DFT (PBEsol) run on WGe2 (I4/mmm), (100) surface plane, t_film = 11.6 Å finished: mean density of states in a window of roughly ±0.2 eV centred on E_F = 0.511 states/eV per atom
DFT (PBE) run on Hg2As3I (C2/c), (001) surface, 4.2 Å film finished: E_vac − E_CBM = 3.79 eV
EAM (force field) run on CuNiCoMo (I-4m2) finished: C11 = 111.3 GPa, C12 = 203.1 GPa, C13 = 121.0 GPa, C33 = 178.6 GPa, C44 = 72.97 GPa
PET-OMAD-S+D3(BJ) (machine-learned potential) run on HfSiO4 (F-43m), (110) surface plane, t_film = 5.8 Å finished: surface energy = 1.56 J m⁻²
SevenNet-l3i5 (machine-learned potential) run on In4AlGaP2As4 (P1) finished: Voigt–Reuss–Hill shear modulus = 29.68 GPa, E_Hill = 75.67 GPa, highest Γ-point phonon frequency of the simulation cell = 404.8 cm⁻¹, formation energy referenced to the Cm phases of In2GaPAs2 and In2AlPAs2 = -0.622 meV per atom
DFT (PBE) run on BiSb3S2Te4 (Cm), (010) surface plane, t_film = 6.3 Å finished: valence band maximum below the vacuum level = 4.73 eV
r2SCAN meta-GGA run on WMoTi2Ge4Si4 (C2) finished: mean density of states in a window of roughly ±0.4 eV centred on E_F = 0.345 states/eV per atom, formation energy referenced to the C2 phases of TiMoGe2Si2 and TiWGe2Si2 = -0.189 meV per atom
DFT (PBEsol) run on MoCrAlC (P63mc), neutral Cr vacancy, 32-atom cell, from the pure elements finished: defect formation enthalpy ΔH_f = 1.59 eV
r2SCAN meta-GGA run on Ge2SiC (P3m1) finished: mean density of states in a window of roughly ±0.4 eV centred on E_F = 0.122 states/eV per atom
DFT-LDA run on GaInO3 II, (10-10) surface plane, t_film = 11.4 Å finished: surface energy = 1.23 J m⁻²
SCAN run on calcite-type MnCO3, Cu substituting for Mn, 1 out of 8 finished: total spin moment m_s of the cell = 4 μB, highest spin magnetic moment among all atomic sites = 4.572 μB
DFT (PBE) run on ordered Mg0.25Cd0.75 (Pm-3m), (111) surface plane, t_film = 5.1 Å finished: surface energy = 0.40 J m⁻²